DFT results

In$_{3}$Cu$_{5}$O$_{4}$ in Cm, monoclinic ((010) biaxial strain, ε = -2%) was studied in DFT-PBEsol, where its longest distance from O to its first shell of neighbours equals 1.869 Å and its strain normal to the (010) plane equals 2.946 %.